stannite CdCu2GeSe4
functional: r²SCAN
crystallographic density Dx: 5.65 g/cm³
decomposition energy (negative if stable): 3 meV/atom
cohesive energy: 3.27 eV/atom
measured: density = 5.45 g/cm³ (α, stannite type)

AsCoO5V (C2/c)
functional: r²SCAN
crystallographic density Dx: 4.69 g/cm³
decomposition energy (negative if stable): 100 meV/atom
cohesive energy: 5.03 eV/atom